DFT results

Task: estimate the r2SCAN ΔSCF on r2SCAN+rVV10 geometries result for a C atom (bonded to 3 H and N; one of 2 alike) of intact adsorbed SiMe3(NMe2) on bare Cu(100) (coverage 0.99 per nm²) (remark: its lab check passed, but had no case like this).
Answer: E_B(C 1s) (E_F = 0, calibrated to one experimental line) 285.75 eV

Q: What does HSE06 ΔSCF on r2SCAN+rVV10 geometries give for a C atom (bonded to 2 F and C, and to Hf of the surface) of intact adsorbed hexafluorobutadiene on bare monoclinic HfO2(-111) (coverage 0.76 per nm²) (remark: its lab check passed, but had no case like this; at best metastable, as a reacted form is lower)?
A: The C 1s binding energy (referenced to the vacuum level of the adsorbate-free surface, calibrated to one measured line) is 293.43 eV.

Q: What does HSE06 ΔSCF on r2SCAN+rVV10 geometries give for a C atom (in C7H14HfN3; bonded to H, 2 C and Hf; one of 5 alike) of the adsorbed product of the step O-Hf(C5H5)(NMe2)2* + N2H4 → O-Hf(C5H5)(NMe2)(NHNH2)* + HNMe2 (earlier: HfCp(NMe2)3 binds at O-H and loses NMe2 as HNMe2) on α-cristobalite SiO2(101) slab with single (Q3) silanols at a coverage of 4.9 nm⁻² (adsorbed at an areal density of 0.61/nm²) (remark: its lab check passed, but had no case like this; the product may have lower forms)?
A: The C 1s binding energy (referenced to the vacuum level of the adsorbate-free surface, calibrated to one measured line) is 290.63 eV.

Task: estimate the RPBE ΔSCF on r2SCAN+rVV10 geometries result for a C atom (in C5H5Co; bonded to H, 2 C and Co; one of 5 alike) of the adsorbed product of the step CoCp2 → Co(C5H5)* + C5H5* on bare W(110) (coverage 0.88 per nm²) (remark: its lab check passed, but had no case like this; the product may have lower forms).
Answer: E_B(C 1s) (E_F = 0, calibrated to one experimental line) 284.48 eV

Task: estimate the PBEsol ΔSCF on r2SCAN+rVV10 geometries result for a C atom (in a molecule with no bond to the surface; bonded to 3 H and C; one of 2 alike) of intact adsorbed Hf(MeCp)2Me(OMe) on hydroxyl-terminated α-Al2O3(0001) at a bridging OH coverage of 15.3 nm⁻² (adsorbed at an areal density of 0.73/nm²) (remark: its lab check passed, but had no case like this).
Answer: C 1s binding energy (referenced to the vacuum level of the adsorbate-free surface, calibrated to one measured line) 289.45 eV

Task: estimate the PBEsol ΔSCF on r2SCAN+rVV10 geometries result for a C atom (in CH3; bonded to 3 H, and to Si of the surface) of reacted Pt(MeCp)Me3 (split into C9H15Pt (on N and Si) and H (on N)) on bare β-Si3N4(0001) (coverage 0.67 per nm²) (remark: its lab check passed, but had no case like this; the surface is metastable, as it has a lower form; other products may be lower).
Answer: C 1s binding energy (referenced to the vacuum level of the adsorbate-free surface, calibrated to one measured line) 290.03 eV

Task: estimate the r2SCAN ΔSCF on r2SCAN+rVV10 geometries result for a C atom (bonded to 3 H and N; one of 10 alike) of intact adsorbed Ta(NMe2)5 on bare GaAs(110) (coverage 0.74 per nm²) (remark: its lab check passed, but had no case like this).
Answer: C 1s binding energy (referenced to the vacuum level of the adsorbate-free surface, calibrated to one measured line) 290.38 eV

Q: What does r2SCAN ΔSCF on r2SCAN+rVV10 geometries give for a C atom (in C7H9; bonded to H and 2 C; C-C 1.39 to 1.40 Å) of the adsorbed product of the step Ru(EtCp)2 → Ru(EtCp)* + EtCp* on Ir(111) with one fcc-bound O atom per four top-layer Ir atoms (2×2 periodicity) (adsorbed at an areal density of 0.98/nm²) (remark: its lab check passed, but had no case like this; the product may have lower forms)?
A: The E_B(C 1s) (E_F = 0, calibrated to one experimental line) is 283.75 eV.

Q: What does PBEsol ΔSCF on r2SCAN+rVV10 geometries give for a C atom (in C2H6N; bonded to 3 H and N; one of 2 alike) of reacted W(NtBu)2(NMe2)2 (split into C10H24N3W (on Mo) and C2H6N (on Mo)) on bare Mo(110) (coverage 0.65 per nm²) (remark: its lab check passed, but had no case like this; other products may be lower)?
A: The E_B(C 1s) (E_F = 0, calibrated to one experimental line) is 285.39 eV.

Task: estimate the PBEsol ΔSCF on r2SCAN+rVV10 geometries result for a C atom (bonded to 3 H and C; one of 4 alike) of intact adsorbed SiH2(NEt2)2 on clean (-111) face of ZrO2 in the monoclinic phase (adsorbed at an areal density of 0.75/nm²) (remark: its lab check passed, but had no case like this).
Answer: C 1s binding energy (referenced to the vacuum level of the adsorbate-free surface, calibrated to one measured line) 289.74 eV